{"compound": "low-density non-crystalline InGaZnO4 (mass density 5.53 g/cm³)", "system": "Ga atom (bonded to 5 O; 3.40 Å from the defect) at an O vacancy holding one H (charge +1; as H on metal; the missing O was bonded to 1 Ga and 2 Zn; nearest metals Zn at 2.1 Å, Ga at 2.2 Å, Zn at 2.5 Å, Zn at 3.3 Å and Ga at 3.8 Å)", "method": "HSE06 on r²SCAN geometries", "remark": "such values missed their lab check; a learned potential made the glass; includes a lasting rearrangement of the glass", "⁷¹Ga quadrupolar coupling constant C_Q [MHz]": 12.7}